At the the study of a defect (r²SCAN+rVV10, along one configuration coordinate) level, Sb on Pt's site in alpha-PtO2 in P-3m1 shows a FWHM of the defect emission band at room temperature of 0.49 eV and a Huang-Rhys factor of the defect of 11.7.
According to DFT (r2SCAN), PrIr2Zn4 in I4/mmm, no. 139 has a cell volume per atom of 16 Å³/atom.
At the HSE06+D3 level, BiInS3 in Pnma, no. 62 shows a cell volume per atom of 23 Å³/atom.
At the DFT (r2SCAN) level, ordered GdGa0.125Al0.875O3 in P-1, no. 2 shows a total magnetic moment per atom of 0.0 μB per atom.
At the DFT (r2SCAN) level, Hf6NiBi2 in P-62m, no. 189 shows a cell volume per atom of 21 Å³/atom.
According to HSE06 with spin-orbit coupling where it matters, averaged at 300 K, over all directions, ordered CuIn0.5Ga0.5Te2 in I-4, no. 82 has a ⟨mh*⟩ (HSE06) of 0.43 m₀.
According to r²SCAN+rVV10, Th5Ge4As in I4/m, no. 87 has a formation energy from the elements of -1.1 eV per atom.
According to DFT (r2SCAN), RbBSe3 in P21/c, no. 14 has a volumetric mass density of 4.00 g/cc, a formation energy with respect to competing phases of -1 meV/atom and an energy of cohesion of 3.57 eV per atom.